First-principles data

free-standing (010) slab of polar orthorhombic (Pca21) HfO2 with 6 cation layers, polar along c, each face carrying 1 HF per 26 Å² surface cell | r2SCAN+rVV10 (remark: not checked against measurements) | surface stress σ_s parallel to the 5.04 Å side of the cell (+ tensile, − compressive) -2.84 N/m | surface stress perpendicular to the 5.04 Å cell edge (tensile positive) 0.59 N/m | magnitude of the surface shear stress along the 5.04 Å cell edge 0.01 N/m
free-standing (001) slab of polar orthorhombic (Pca21) Hf0.5Zr0.5O2 with 3 cation layers, polar c axis, alternating Hf/Zr planes, 1 × (F⁻ added to the positive face, O → F on the negative face) per 26 Å² surface cell | r2SCAN+rVV10 (remark: not checked against measurements) | surface stress σ_s parallel to the 5.04 Å side of the cell (+ tensile, − compressive) 1.56 N/m | surface stress perpendicular to the 5.04 Å cell edge (tensile positive) -0.63 N/m | magnitude of the surface shear stress along the 5.04 Å cell edge 1.21 N/m